Calculated properties

C36H42Cr in C2, no. 5
functional: r2SCAN+rVV10 shifted to the HSE06 gap
optical absorption edge at 1 μm⁻¹ (direct transitions only): 2.99 eV
computed blueshift of the absorption onset from the bandgap: 0.03 eV
optical absorption edge at 10 μm⁻¹ (direct transitions only): 2.99 eV
α_dir(589 nm): 0.00 per μm
theoretical maximum power conversion efficiency of a 0.5 μm thick solar cell from direct absorption: 4.0 %

Rb6H2ICl3 in C2/m, no. 12
functional: r2SCAN+rVV10 shifted to the HSE06 gap
optical absorption edge at 1 μm⁻¹ (direct transitions only): 4.76 eV
computed blueshift of the absorption onset from the bandgap: 0.35 eV
optical absorption edge at 10 μm⁻¹ (direct transitions only): 4.87 eV
α_dir(589 nm): 0.00 per μm
theoretical maximum power conversion efficiency of a 0.5 μm thick solar cell from direct absorption: 0.0 %

C16H10AgClN2O4 in Pc, no. 7
functional: r2SCAN+rVV10 shifted to the HSE06 gap
optical absorption edge at 1 μm⁻¹ (direct transitions only): 3.07 eV
computed blueshift of the absorption onset from the bandgap: 0.20 eV
optical absorption edge at 10 μm⁻¹ (direct transitions only): 3.20 eV
α_dir(589 nm): 0.00 per μm
theoretical maximum power conversion efficiency of a 0.5 μm thick solar cell from direct absorption: 4.1 %

SrLaFeO4 in I4mm, no. 107
functional: r2SCAN+U shifted to the HSE06 gap
optical absorption edge at 1 μm⁻¹ (direct transitions only): 3.77 eV
computed blueshift of the absorption onset from the bandgap: 0.17 eV
optical absorption edge at 10 μm⁻¹ (direct transitions only): 4.53 eV
α_dir(589 nm): 0.00 per μm
theoretical maximum power conversion efficiency of a 0.5 μm thick solar cell from direct absorption: 0.5 %

Ba3SiS5 in Pnma
functional: r2SCAN+rVV10 shifted to the HSE06 gap
optical absorption edge at 1 μm⁻¹ (direct transitions only): 4.02 eV
computed blueshift of the absorption onset from the bandgap: 0.20 eV
optical absorption edge at 10 μm⁻¹ (direct transitions only): 4.34 eV
α_dir(589 nm): 0.00 per μm
theoretical maximum power conversion efficiency of a 0.5 μm thick solar cell from direct absorption: 0.1 %

Cs3KSb2O5 in Cm, no. 8
functional: r2SCAN+rVV10 shifted to the HSE06 gap
optical absorption edge at 1 μm⁻¹ (direct transitions only): 3.99 eV
computed blueshift of the absorption onset from the bandgap: 0.03 eV
optical absorption edge at 10 μm⁻¹ (direct transitions only): 4.14 eV
α_dir(589 nm): 0.00 per μm
theoretical maximum power conversion efficiency of a 0.5 μm thick solar cell from direct absorption: 0.0 %

K2SmTbO4 in P2/m, no. 10
functional: r2SCAN shifted to the HSE06 gap
remark: 4f levels left out
optical absorption edge at 1 μm⁻¹ (direct transitions only): 5.48 eV
computed blueshift of the absorption onset from the bandgap: 0.15 eV
optical absorption edge at 10 μm⁻¹ (direct transitions only): 5.68 eV
α_dir(589 nm): 0.00 per μm
theoretical maximum power conversion efficiency of a 0.5 μm thick solar cell from direct absorption: 0.0 %

FeSn2O2Cl2 in C2/m, no. 12
functional: r2SCAN+U+rVV10 shifted to the HSE06 gap
optical absorption edge at 1 μm⁻¹ (direct transitions only): 3.02 eV
computed blueshift of the absorption onset from the bandgap: 0.20 eV
optical absorption edge at 10 μm⁻¹ (direct transitions only): 3.59 eV
α_dir(589 nm): 0.00 per μm
theoretical maximum power conversion efficiency of a 0.5 μm thick solar cell from direct absorption: 4.0 %